DFT results

* Zn substituting for Hf near the a-HfO₂/a-InGaZn₄O₇ interface, distance to interface 2 = 1.0 Å, in a-HfO₂, O coordination number 7: HSE06 (remark: one site in one model; includes a wider rearrangement of the stack; involves a charge at which the stack's own anions bond to each other; this method missed its lab check) effective correlation energy U (charge 0) 0.91 eV
* V_P near the Al₂O₃/InP(001) interface with In termination, 7.9 Å into the InP from interface 2, the lower cation-terminated (001) face of InP against Al2O3, at a site bonded to 4 In: TASK (remark: one site in one model; the same calculation in HSE06 missed its lab check) effective correlation energy U (charge +2) -0.42 eV, effective correlation energy U (charge +1) 1.19 eV, effective correlation energy U (charge 0) -0.26 eV
* N interstitial near the SiO₂/Si₃N₄ interface, depth of 5.9 Å in amorphous Si₃N₄ from interface 1, 3 Si neighbor(s) in charge state +1, 3 Si neighbor(s) in charge state -1: TASK (remark: one site in one model; the defect moves or rebonds away from this site; the same calculation in HSE06 missed its lab check) effective correlation energy U (charge 0) 1.00 eV
* a Si vacancy near the interface of SiO2 on Si0.75Ge0.25(110) strained to Si, 6.5 Å into the Si0.75Ge0.25 from interface 2, at a site bonded to 2 Ge + 2 Si: HSE06 (remark: one site in one model; a nearby site is lower; a lower state of another sort isn't counted; this method missed its lab check) effective correlation energy U (charge -1) 0.34 eV
* Ga vacancy near the interface between Al₂SiO₅ and GaN(0001), 6.1 Å into GaN from interface 1, Ga-polarity (0001) face of GaN touching Al₂SiO₅, 4 bonds to N: HISS (remark: one site in one model; the defect moves or rebonds away from this site; a broken-symmetry spin state; the same calculation in HSE06 missed its lab check) effective correlation energy U (charge +1) -0.16 eV
* interstitial C near SiO₂ on the (0001)/(000-1) faces of 4H-SiC, model 3, 3.6 Å into the 4H-SiC from interface 2, the C face, (000-1), of 4H-SiC against SiO2, bonded to 1 C + 3 Si at charge +2, bonded to 1 C + 3 Si at charge -2: HSE06 (remark: one site in one model; includes a wider rearrangement of the stack; not converged with the cell's size; its depth differs with its charge; this method missed its lab check) effective correlation energy U (charge -1) 0.84 eV
* self-trapped holes (a peroxide at charge +2) in amorphous In-Zn oxide (In:Zn = 5:1), within a few angstroms of a valence-band-edge oxygen atom, originally with indium neighbors at 2.16, 2.16, 2.25 and 2.49 Å: HISS (remark: a learned potential made the glass; not checked against measurements, and a related check on crystals missed; a single hole may be bound too weakly; one site in one model) effective correlation energy U -0.49 eV
* gallium vacancy in the vicinity of the interface between a pseudomorphic Al₀.₅Ga₀.₅N layer and GaN(0001), 6.2 Å into GaN from interface 1, Ga-polarity (0001) face of GaN touching Al₀.₅Ga₀.₅N, 4 bonds to N: TASK (remark: one site in one model; the defect moves or rebonds away from this site; the same calculation in HSE06 missed its lab check) effective correlation energy U (charge +3) 0.84 eV
* V_In near the HfO₂/In-terminated InAs(001) interface, 3.5 Å into the InAs from interface 2, the lower cation-terminated (001) face of InAs against HfO2, at a site bonded to 4 As: HSE06 (remark: one site in one model; the defect moves or rebonds away from this site; not converged with the cell's size; this method missed its lab check) effective correlation energy U (charge 0) -0.86 eV
* interstitial O near the a-Al₂O₃/a-In₃GaZn₂O₈ interface, 2.5 Å into the amorphous In3GaZn2O8 from interface 2, bonded to 1 Ga + 2 In + 1 Zn at charge +1, bonded to 3 In + 1 Zn at charge -2: TASK (remark: one site in one model; the defect moves or rebonds away from this site; not converged with the cell's size; the same calculation in HSE06 missed its lab check) effective correlation energy U (charge 0) 1.31 eV
* interstitial In near the interface of amorphous Al2O3 on amorphous InGaZn4O7, 1.6 Å into the amorphous InGaZn4O7 from interface 2, bonded to 5 O at charge +3, bonded to 4 O + 1 Zn at charge +1: TASK (remark: one site in one model; includes a wider rearrangement of the stack; the defect moves or rebonds away from this site; not converged with the cell's size; its depth differs with its charge; the same calculation in HSE06 missed its lab check) effective correlation energy U (charge +2) -0.88 eV
* Si vacancy near the Si₂N₂O/Si(001) interface, 0.9 Å into the Si from interface 1, at a site bonded to 2 N + 2 Si: r2SCAN (remark: one site in one model; a nearby site is lower; a lower state of another sort isn't counted; includes a wider rearrangement of the stack; the carrier is trapped on other atoms nearby; its rebonding leaves an atom further out short of a bond; not converged with the cell's size; the same calculation in HSE06 missed its lab check) effective correlation energy U (charge -2) 0.46 eV